When a neutral magnesium-on-nickel antisite defect (Mg_{Ni}) in Mg5Ni in #189 (36-atom cell) is calculated with r²SCAN, the average DOS within approximately ±0.4 eV of the Fermi level is 0.385 states/eV per atom.

We ran HSE06+D3(BJ) on As3Se2 in R-3m and found that its average DOS within approximately ±0.4 eV of the Fermi level is 0.355 states/eV per atom.

When a neutral tantalum vacancy (V_{Ta}) in NaBa3Ta2O9 in #164 (45-atom cell) is calculated with vdW-DF-cx, the average DOS within approximately ±0.4 eV of the Fermi level is 0.666 states/eV per atom.

When In2BPAs2 in #44 is calculated with r²SCAN, the average DOS within approximately ±0.4 eV of the Fermi level is 0.063 states/eV per atom.

When U2Co3Si in #194 is calculated with LDA, the average DOS within approximately ±0.4 eV of the Fermi level is 1.534 states/eV per atom and the largest local spin magnetic moment μ_spin is 0.000 μ_B.

When a silver dopant on a copper site (Ag_{Cu}) in TiNi4Cu in #216 (1 in 4) is calculated with LDA, the average DOS within approximately ±0.4 eV of the Fermi level is 0.766 states/eV per atom.

When BaPdSb2 in #11 is calculated with r²SCAN, the average DOS within approximately ±0.4 eV of the Fermi level is 0.364 states/eV per atom.

When an iridium dopant on a platinum site (Ir_{Pt}) in L10 CoPt in #123 (12.5% Ir) is calculated with LDA, the average DOS within approximately ±0.4 eV of the Fermi level is 1.366 states/eV per atom, the spin polarization near the Fermi level is -33.08 %, the net spin magnetization integrated over the cell is 16.8 μ_B and the largest local spin magnetic moment μ_spin is 1.697 μ_B.

When a neutral iron-on-aluminum antisite defect (Fe_{Al}) (14-fold site) in NdFe4Al8 in #139 (26-atom cell) is calculated with HSE, the average DOS within approximately ±0.4 eV of the Fermi level is 0.294 states/eV per atom, the spin polarization near the Fermi level is -18.76 %, the net spin magnetization integrated over the cell is 28.29 μ_B and the largest local spin magnetic moment μ_spin is 3.045 μ_B.

When Hf substituting for La in LaRh2PtB in P2/m (1 in 6) is calculated with HSE, the average DOS within approximately ±0.4 eV of the Fermi level is 0.230 states/eV per atom.

When a neutral Mg interstitial in MgY2Sc in P4mm (32-atom cell) is calculated with LDA, the average DOS within approximately ±0.4 eV of the Fermi level is 1.371 states/eV per atom.

We ran r²SCAN-L on Mo3VS6Se2 in #44 (remark: doubtful) and found that its average DOS within approximately ±0.4 eV of the Fermi level is 0.312 states/eV per atom.

We ran HSE on USiS in #129 and found that its average DOS within approximately ±0.4 eV of the Fermi level is 0.287 states/eV per atom, its spin polarization near the Fermi level is 25.68 % and its largest local spin magnetic moment μ_spin is 1.820 μ_B.

We ran SG4 on a neutral gallium vacancy (V_{Ga}) (next to 2 Ga and 4 Zn) in Zn3Ga5 in #166 (32-atom cell) and found that its average DOS within approximately ±0.4 eV of the Fermi level is 0.353 states/eV per atom.

When Cd substituting for Ni (site 2 of 2) in MgNi2SbO6 in R3 (1 in 8) is calculated with HSE, the average DOS within approximately ±0.4 eV of the Fermi level is 0.063 states/eV per atom, the spin polarization near the Fermi level is 100 %, the net spin magnetization integrated over the cell is 10 μ_B and the largest local spin magnetic moment μ_spin is 1.671 μ_B.

We ran r²SCAN on Ti2TaCo3 in #74 and found that its average DOS within approximately ±0.4 eV of the Fermi level is 0.771 states/eV per atom.

We ran LDA on Ni2B in #62 and found that its average DOS within approximately ±0.4 eV of the Fermi level is 0.596 states/eV per atom.

When a neutral phosphorus-on-platinum antisite defect (P_{Pt}) in Y8Pt3PSe4 in #166 (32-atom cell) is calculated with optPBE-vdW, the average DOS within approximately ±0.4 eV of the Fermi level is 0.602 states/eV per atom.

When Fe substituting for Cu in ScCoCuSn in F-43m (1 in 8) is calculated with r²SCAN, the average DOS within approximately ±0.4 eV of the Fermi level is 0.643 states/eV per atom.

When Sr6RhGa2 in P31m is calculated with GGA-PBEsol, the average DOS within approximately ±0.4 eV of the Fermi level is 0.761 states/eV per atom.

When Mo3ReS4Se4 in Imm2 is calculated with LDA (remark: doubtful: the average over energy may be far from the value at the Fermi level itself, and can even change the other way), the average DOS within approximately ±0.4 eV of the Fermi level is 0.239 states/eV per atom.

We ran LDA on the (11-20) facet of ScSe in #194 (7.5 Å film) and found that its average DOS within approximately ±0.4 eV of the Fermi level is 0.863 states/eV per atom.

When Mg3AgIn in Pm-3m is calculated with GGA-PBEsol, the average DOS within approximately ±0.4 eV of the Fermi level is 0.333 states/eV per atom.

We ran GGA-PBEsol on a mercury dopant on an aluminum site (Hg_{Al}) (6-fold site) in Ba3Mg2Al7 in #166 (1 in 28) and found that its average DOS within approximately ±0.4 eV of the Fermi level is 0.470 states/eV per atom.

When Al substituting for Sn (next to 4 Ag and 8 Cu) in Ag3Cu3Sn2 in P4mm (1 in 8) is calculated with vdW-DF2, the average DOS within approximately ±0.4 eV of the Fermi level is 0.279 states/eV per atom.

When a neutral calcium vacancy (V_{Ca}) in CaCuSn in #157 (27-atom cell) is calculated with r²SCAN+SOC, the average DOS within approximately ±0.4 eV of the Fermi level is 0.451 states/eV per atom.

We ran optPBE-vdW on a neutral selenium interstitial (Se_{i}) in PdNi5Se8 in #119 (28-atom cell) and found that its average DOS within approximately ±0.4 eV of the Fermi level is 0.586 states/eV per atom.

When a selenium dopant on a sulfur site (Se_{S}) (site 4 of 4) in Nb6InS8 in #143 (6.25% Se) is calculated with optB88-vdW, the average DOS within approximately ±0.4 eV of the Fermi level is 0.321 states/eV per atom.

When an yttrium dopant on a lanthanum site (Y_{La}) in LaNiGa3 in #107 (1 in 5) is calculated with r²SCAN, the average DOS within approximately ±0.4 eV of the Fermi level is 0.451 states/eV per atom.

When an indium dopant on a gallium site (In_{Ga}) (next to 1 N) in Ga7AlN5As3 in #156 (1 in 14) is calculated with GGA-PBEsol, the average DOS within approximately ±0.4 eV of the Fermi level is 0.105 states/eV per atom.

We ran r²SCAN on an arsenic dopant on a nitrogen site (As_{N}) (next to 1 Ta and 5 Zr) in Zr5TaN6 in #6 (1 in 12) and found that its average DOS within approximately ±0.4 eV of the Fermi level is 0.324 states/eV per atom.

We ran GGA-PBEsol on a bromine dopant on a nitrogen site (Br_{N}) in MoN in #156 (1 in 18) and found that its average DOS within approximately ±0.4 eV of the Fermi level is 0.558 states/eV per atom.